Simulation summary

Within DD-PBE0 on HSE06 geometries, Na on In's site in zinc-blende InP in F-43m (charge -1, spin 1/2, about C3v symmetry, nucleus: Na with 4 P at 2.66 to 2.79 Å, part of the defect, 2.79 Å from the atom with the most spin) (remark: the isotropic part lacks core polarization) is found to have an a_iso(²³Na) of -2.75 MHz and an anisotropic ²³Na hyperfine constant b (A∥ = a + 2b) of 6.27 MHz.
Within HSE06, the Na_{Zn}–Na_{Zn} complex in zincite (ZnO) (charge -1, spin 1/2, about Cs symmetry, nucleus: Na with 4 O at 2.14 to 2.27 Å, part of the defect, 2.27 Å from the atom with the most spin) (remark: the isotropic part lacks core polarization) is found to have an a_iso(²³Na) of -4.69 MHz and an anisotropic ²³Na hyperfine constant b (A∥ = a + 2b) of 4.13 MHz.